| crystal | space group | system | theory | remark | result |
|---|---|---|---|---|---|
| m-phase HfO2 with P21/c symmetry | - | pinned to the (011) surface mesh of the polar phase at 0% biaxial strain, own lowest-energy film orientation | PBEsol | not checked against measurements | average low-frequency dielectric constant at constant strain 23.7; static permittivity normal to the film (at fixed strain, with its long axis at about 45° to the film's normal, its twofold axis in the film's plane and the normal within its acute angle) 19.4; one third of the trace of the optical dielectric tensor 4.96; minimum principal static dielectric constant (clamped, constant strain) 16.6; intermediate principal static κ at fixed strain 25.0; highest principal component of the static clamped-strain permittivity 29.7 |
| Mo (110), bare | - | reaction MoCl5 → MoCl4* + Cl* at a full inhibitor layer of ethanethiol (bound by EtSH → C2H5S* + ½ H2; 5.9 per nm²), less one molecule per cell,, supercell area of 1.54 nm² | r²SCAN+rVV10 | an unconfirmed saddle; the inhibitors move aside, over an unknown barrier | net Bader charge of the reacting Cl atom at the TS -0.64 e |
| elementary step CH2* + O* → CH* + OH* on W(110) | - | - | optB88-vdW//rev-vdW-DF2 | the same calculation in rev-vdW-DF2 missed its lab check | energy barrier measured from the isolated adsorbed reactants 1.24 eV |
| α-Ta5Si3 | - | r2SCAN-relaxed structure | LAK | - | a-axis ρ₀λ figure of merit in the constant-mean-free-path approximation 17.5 ×10⁻¹⁶ Ω m²; resistivity–mean free path product for transport along c, constant-λ approximation 16.5 ×10⁻¹⁶ Ω m²; ρλ product (constant mean free path, from the direction-averaged conductivity) 17.2 ×10⁻¹⁶ Ω m² |
| polar orthorhombic (Pca21) ZrO2 with La on 3.12% of the cation sites and Ta on 3.12% of the cation sites | - | stress-free cell, one SQS of composition Zr30LaTaO64, uniform +P to -P reversal, polar ↔ spacer layers | PBEsol | not checked against measurements | ΔE(reversed − initial), same dopant site occupancy -0.1 meV per formula unit; spontaneous polarization Ps (half the switched charge along c) 53.3 μC/cm2 |
| Mg/Si co-doped rocksalt GaN with 25% Mg and 25% Si on the cation sites | - | stress-free, Ga24Mg12Si12N48 SQS supercell, one configuration | r2SCAN | not checked against measurements | a-axis lattice constant 4.176 angstrom |
| C54 TiSi2 | Fddd | vacancy-assisted diffusion of substitutional chromium on titanium sites, path: the lowest for long-range travel along one line | RPBE | not checked against measurements | diffusion barrier 3.73 eV |
| zinc-blende InAs | F-43m | S_As, q = +1 | PBEsol | the host's gap nearly or wholly closes in this functional | k_stretch(S–In) for the 4 nearest In atoms 2.2 eV/Å² |
| amorphous Si3N4 with 4.3 NH2 and 4.3 NH per nm² | - | reaction [CHO2]* + Hf(NMe2)4 → NMe2* + [CHO2]Hf(NMe2)3 (Hf(NMe2)4 = tetrakis(dimethylamido)hafnium) at a full inhibitor layer of HCOOH (bound by HCOOH + NH2* → CHO2* + NH3; 4.3 per nm²), less one molecule per cell,, 1.16 nm² cell, gas at 10 Pa | transition-state theory on r²SCAN+rVV10 | not checked against measurements; an unconfirmed saddle; its edge-sharing tetrahedra may be unusually reactive; one patch of a glass that a learned potential made; the slab has a lower form; with estimated vibrations | log₁₀ of the Arrhenius prefactor for the surface reaction starting from the adsorbed state, in s⁻¹, at 250 °C 13.1; log10 of the rate constant from the adsorbed state in s⁻¹ at 250 °C 3.0 |
| one Co atom on free-standing pristine monolayer 1T-HfS2 | - | where it lands, in a periodic sheet of 48 atoms | HSE06+rVV10 on r²SCAN+rVV10 geometries | - | HOMO energy relative to the vacuum level on the atom's side -5.13 eV; LUMO energy relative to the vacuum level on the atom's side -4.73 eV |
| V_Si near the interface of SiO2 on the polar faces of 4H-SiC | - | in 4H-SiC, 3.8 Å from C-face SiO2/4H-SiC(000-1) interface 2, site coordinated by 4 C | HSE06 | one site in one model; a metastable level; the defect moves or rebonds away from this site; this method missed its lab check | position of the +1/-1 charge transition level relative to the valence-band maximum of 4H-SiC 2.06 eV |
| reaction Ir(MeCp)(cod)* + O* → Ir(MeCp)* + cyclo[CH(O)CH2CH2CHCHCH2CH2CH]* on Ir(111) | - | cod: 1,5-cyclooctadiene | rev-vdW-DF2 | this method puts whole depositions too far uphill | reaction energy for separately adsorbed reactants and products -1.91 eV |
| gaseous IrF2Cl2⁺ | - | singlet, cation of: dichlorodifluoroiridium | ωB97X-D3(BJ) | a ground state's spin is unsure | central atom–ligand distance d(Ir–F) 1.802 angstrom; central atom–ligand distance d(Ir–Cl) 2.145 angstrom; Cl-Ir-Cl bond angle 97 deg; Cl–Ir–F valence angle 108 deg; F-Ir-F bond angle 124 deg |
| Ge(100)-(2×1), with one H on each dimer atom | - | reaction Ge-H* + Sn(NMe2)4 → Ge-Sn(NMe2)3* + HNMe2 (ligand exchange on a hydrogen-ended surface), 1.28 nm² cell | r²SCAN+rVV10 | not checked against measurements | E_ads of the unreacted molecule (negative = bound) -0.72 eV; E_rxn (separated products vs. separated reactants) -1.37 eV; ΔE_rxn from the separated reactants to the adsorbed products, prior to desorption -1.67 eV; product desorption energy 0.30 eV |
| the gas-phase reaction InMe3 → InMe2 + Me | - | - | PBE0-D3(BJ) | not checked against measurements | bond strength as the dissociation enthalpy at T = 298 K 256.8 kJ mol⁻¹; ΔS of reaction at T = 298 K and p = 1 bar 155 J/(mol K) |
| amorphous Ta2O5 with 4.7 OH/nm² | - | full inhibitor layer of butylphosphonic acid (bound by BuPO3H2 + OH* → PC4H10O3* + H2O), A = 1.27 nm², θ = 4.7 molecules nm⁻² | r²SCAN+rVV10 | one patch of a glass that a learned potential made; sensitive to the site; the slab has a lower form | largest gap diameter with the least tightly bound molecule missing 1.3 angstrom; A_vdW/A_surface, with A_vdW the area covered by the molecules' van der Waals spheres 0.98; diameter of the largest opening between the molecules 0.8 angstrom; mean height of the topmost atoms of the molecules above the surface 6.4 angstrom |
| gas-phase reaction SiCl4 + H2O → SiCl3OH + HCl | - | - | ωB97X-D3(BJ) | - | molar reaction entropy ΔrS at T = 298 K and p = 1 bar 18.3 J/(mol K); ZPE contribution to the enthalpy of reaction -5.5 kJ mol⁻¹ |
| gas-phase dissociative ionization e⁻ + WOCl4(NHMe2) → WCl4(NHMe2) + O⁺ + 2 e⁻ | - | - | PBE0-D3(BJ)//ωB97X-D3(BJ) | not checked against measurements | thermodynamic threshold (T = 0 K) 19.42 eV |
| isolated system of one neutral beryllium atom and one neutral mercury atom | - | zero of energy at infinitely separated atoms, lowest electronic state obtained | scalar-relativistic r²SCAN | not checked against measurements | interaction energy at a separation of 0.45 Å 722.0 eV; interaction energy at a separation of 0.5 Å 533.6 eV; interaction energy at a separation of 0.6 Å 310.1 eV; interaction energy at a separation of 0.7 Å 190.0 eV; interaction energy at a separation of 0.8 Å 117.9 eV; interaction energy at a separation of 0.9 Å 73.92 eV |
| isolated system of one neutral tungsten atom and one neutral bismuth atom | - | lowest state identified, spin-unrestricted SCF | scalar-relativistic r²SCAN | spin-contaminated, so the true ground state's may differ | twice the total spin projection (2S_z) at 0.45 Å 1; twice the total spin projection (2S_z) at 2.2 Å 3; twice the total spin projection (2S_z) at 2.4 Å 3 |
| Si-I | - | Zn_Si–Ge_Si center, charge 0, spin 1, about Cs symmetry, nucleus: Si with 4 Si at 2.36 Å, 3.83 Å from the atom with the most spin, mean of 2 alike | r²SCAN on HSE06 geometries | the ground state is unsure; the isotropic part lacks core polarization | isotropic part of the ²⁹Si hyperfine tensor -7.80 MHz; ²⁹Si anisotropic HFCC A_aniso (A∥ = A_iso + 2A_aniso) -2.31 MHz |
| ReF5 + O channel of gas-phase ReOF5 dissociation | - | - | r²SCAN-D4//ωB97X-D3(BJ) | not checked against measurements | bond strength (BDE, 0 K) 5.59 eV |
| hydrogenated a-SiC containing 42 atom % H (Si40C44H60 supercell) | - | reaction Si-Si + HF → Si-F + H-Si of one molecule with one Si-Si bond, one site selected for a low-lying transition state, d(Si–Si) = 2.4 Å, attacked Si with 3 C and 1 Si neighbors, leaving Si with 3 C and 1 Si, ∠ at the latter = 96°, 101° and 118° from this bond | r²SCAN+rVV10 | the glass is a bond-switching model | ZPE correction to the energy of the unreacted molecule next to the bond (relative to the free gas and bare glass) 0.05 eV; ZPVE contribution to the reaction energy ΔEr (w.r.t. the gas-phase reactant and guest-free glass) 0.08 eV |
| a-SiO2 with 1.4 free OH/nm² | - | recoil ejection of O from the surface, T = 0 K, cell area A = 1.45 nm², outward recoil ⊥ surface, O bound to 2 substrate Si atoms, height −0.64 Å relative to the topmost atom | r²SCAN molecular dynamics | not checked against measurements; a learned potential made the glass; from the kinematics of one elastic head-on hit from behind, so not a sputtering threshold | minimum He ion energy needed to transfer the threshold recoil energy 17.1 eV; minimum Ne ion energy needed to transfer the threshold recoil energy 11.1 eV; minimum Ar ion energy needed to transfer the threshold recoil energy 13.4 eV; minimum Kr ion energy needed to transfer the threshold recoil energy 20.3 eV; minimum Xe ion energy needed to transfer the threshold recoil energy 28.3 eV; threshold incident electron energy Eth for knock-on ejection 74.5 keV |